DFT results

HfTaSe4 (No. 10), -1.2% (100) biaxial strain
functional: PBE+D3(BJ)
remark: without LO-TO splitting
top optical phonon: 249 cm-1

BiSbTe3, atomically thin sheet
functional: HSE06@PBE
electron affinity: 4.08 eV

Cd3SiGe2N6 (No. 12), fixed Zn3SiGe2N6 cell
functional: GGA-PBEsol
remark: doubtful
mean electron mass: 0.71 m_e

MgScS2I (I-4m2), +1.5% biaxial strain in the (001) plane
functional: BLYP
volume: 28.8 Å³/atom

Ba3NiAgHg9 (No. 25)
functional: GGA-PBE
calculated gap between filled and empty bands at the mesh's k-points, which can be wider than the band gap (0 if under 0.1 eV): 0.00 eV

Pb2FeNbO6 (No. 225), under an applied pressure of 5 GPa
functional: PW91
net moment: 0.46 μB/atom

TiSiC2 (P63mc)
functional: PET-MAD-S 1.6 (machine-learned potential)
energy of formation: -0.26 eV/atom

Ga2NSb (Cm)
functional: LDA
volume: 18.3 Å³/atom

titanium dioxide (No. 154)
functional: GLLB-SC
remark: doubtful
hole mass (harmonic mean over directions): 1.875 m_e
experiment: TiO2 (anatase, I41/amd): hole mass 0.8 m_e

Mg2Cu3Zn (No. 166)
functional: MACE-MPA-0 (machine-learned potential)
shear modulus (Hill average): 41.50 GPa
Young's modulus (Hill average): 106.4 GPa
elastic constant C11: 141.9 GPa
elastic constant C12: 51.13 GPa
elastic constant C13: 49.12 GPa
elastic constant C33: 150.6 GPa

lithium lanthanum tungstate (No. 82)
functional: HSE06@PBE
calculated smallest direct gap: 5.939 eV

delafossite LaCuO2, (0001) in-plane biaxial strain of +1.5%, no out-of-plane cell relaxation
functional: r²SCAN
energy relative to the unstrained cell: 5.699 meV/atom
mean in-plane stress, positive in tension: 3.255 GPa